Calculated properties

formula; system; functional; remark; result
second intermediate in the aqueous cleavage of the Si-Si bond of SiH2-SiH2 in the ring SiH2(SiH2)4 (a cluster model of amorphous silicon) by OH⁻; "3 further explicit waters, etchant at 1 mol/L, associative path; at this point: with the bond broken and a new group on the center"; B3LYP-D4/C-PCM; -; "interatomic distance r(Si-Si) for the bond to the departing group 5.419 Å; Si-O bond length (entering group) 1.656 Å; new bond–leaving group bond angle 61 °"
MgZnO₂ in space group Pmc2₁ with 3.12% Sb substitution on the Zn sublattice, 6.6×10²⁰ cm⁻³; ordered alloy, periodic array of neutral dopants, at the undoped r2SCAN lattice, site symmetry m, no spin-orbit coupling; TASK on r2SCAN geometries; "the same calculation in HSE06 missed its lab check; another form is close in energy, and other methods may prefer it"; "m_opt,a of the pristine host under rigid-band electron doping to the same carrier concentration 0.446 m0; optical (conductivity) effective mass of electrons in the b direction (undoped host, RBA, same carrier density) 0.473 m0; Drude effective mass in the c direction of the dopant-free host with the same number of electrons in rigid bands 0.458 m0"
bare Ti(0001); "surface Ti atom (bonded to H and 9 Ti, and to N and C of the adsorbate; 0.1 Å above the adsorbate-free surface's top heavy atom) beside reacted SiMe2(NMe2)2 (split into C4H10NSi (on Ti), 2 × H (on Ti) and C2H6N (on Ti)), coverage 0.84 per nm²"; RPBE ΔSCF on r2SCAN+rVV10 geometries; "its lab check passed, but had no case like this; other products may be lower"; "Ti 2p3/2 binding energy (referenced to the Fermi level, calibrated to one measured line) 453.83 eV; Ti 2p3/2 binding energy shift relative to the substrate peak 0.10 eV"
fluorinated anatase TiO₂ (101), terminal F density 5.2 nm⁻², bridging F density 5.2 nm⁻²; C atom (bonded to 2 O and C) of intact adsorbed acetic acid, coverage 0.86 per nm²; r2SCAN ΔSCF on r2SCAN+rVV10 geometries; "not checked against measurements; less sure, as electrons probably drifted into a level that the hole pulls down"; "C 1s CLS vs. the C site with 2 O and one C as bonded neighbors in gas-phase AcOH 0.70 eV; C 1s final-state shift vs. C with 2 O and one C as nearest neighbors in AcOH vapor -1.81 eV"
amorphous Ga2O3; "Ga atom (bonded to 4 O; 3.27 Å from the defect) at an O vacancy holding one H (charge -1; as H on metal; the missing O was bonded to 3 Ga; nearest metals Ga at 1.6 Å, Ga at 1.9 Å, Ga at 2.1 Å, Ga at 3.2 Å and Ga at 3.4 Å)"; LAK on r2SCAN geometries; "such values missed their lab check; a learned potential made the glass; metals trap two of the electrons"; ⁷¹Ga quadrupole coupling constant (C_Q) 9.4 MHz
an O vacancy in amorphous In-Sn oxide (In:Sn = 1:1); 12 sampled sites that can trap electrons, Fermi level at the conduction band minimum; r2SCAN; "a learned potential made the glass; not checked against measurements"; share of sites most stable in charge state +2 100 %
SiH₃Cl* on Si-terminated NiSi₂(111) precovered by CO* at 7.8 nm⁻²; 1.15 nm² cell; rev-vdW-DF2; "the surface itself rearranges; the layer rearranges into a lower form than its reference; an adsorbed state may be short-lived; the layer has a lower arrangement that the search missed; the layer is metastable"; "q_ads (Bader) 0.04 e; change in work function due to adsorption -0.23 eV; top harmonic vibrational frequency of the adsorbed species 2205 1/cm"
Si(100) p(2×2) with buckled dimers and no adsorbates; reaction Zr(NEtMe)4 → Zr(NEtMe)3* + NEtMe* (dissociative adsorption), 1.18 nm² cell; r2SCAN+rVV10; "crowded by its periodic images; the saddle covers only a later part of the step"; "ZPE correction to the activation energy relative to the adsorbed state 0.00 eV; ΔZPE (separated reactants → transition state) 0.05 eV"
splitting of Co(CO)₃(NO)* into Co(CO)₂(NO)* and CO* on the silicon-terminated (111) face of CoSi₂ already carrying 8.1 adsorbed chlorine atoms per square nanometer; 1.12 nm² cell; r2SCAN+rVV10//rev-vdW-DF2; "the same calculation in rev-vdW-DF2 missed its lab check on clean surfaces' barriers; the surface itself rearranges"; "activation energy (E_a) relative to the adsorbed reactant state 1.70 eV; apparent activation barrier, referenced to the gas-phase reactant 1.35 eV"
HF-mediated Ge–O cleavage of Ge(OH)₃-OSiH₃ in water (cluster model for the oxide of SiGe); no further explicit waters, etchant at 1 mol/L, associative path; LC-ωPBE-D3(BJ)/SMD//B3LYP-D4; this method missed its lab check; "Gibbs energy of activation at 25 °C taken as the largest increase from the reactants or any preceding minimum 78.2 kJ mol⁻¹; log10(k_Eyring/s⁻¹) per bond at 25 °C with 1 mol/L etchant -0.9"
(Y,Ta)-codoped Hf₀.₅Zr₀.₅O₂ in the non-polar Pbcn phase, with Y on 6.25% and Ta on 6.25% of cation sites; clamped to the polar phase's (001) plane at 0% biaxial strain, in its own lowest orientation, one quasi-random Hf14Zr14Y2Ta2O64 cell; PBEsol; not checked against measurements; "smallest pseudocubic lattice constant 5.044 Å; intermediate-length cell edge in the pseudocubic setting 5.247 Å; longest cell edge in the pseudocubic setting 5.622 Å"
3C-SiC (space group F-43m) with 1.56% of the Si atoms replaced by Mg (7.6×10²⁰ cm⁻³); periodic array of neutral dopants, at the undoped r2SCAN lattice, no spin-orbit coupling; TASK on r2SCAN geometries; "not checked against measurements; the valence band edge is ill-defined"; "calculated lowest min.-spin in-gap IB mean energy, E − E_VBM 0.10 eV; calculated bottom of the lowest minority-spin dopant-induced band in the gap, with respect to the VBM -0.12 eV; calculated top of the lowest impurity band in the minority-spin channel in the band gap, measured from the valence band maximum 0.58 eV; electron occupation of the lowest spin-down (minority) impurity band in the gap 93 %; Mg contribution to the lowest impurity band within the band gap, minority-spin channel 5 %; fraction of the lowest minority-spin in-gap impurity band localized on the neighbors of Mg 46 %"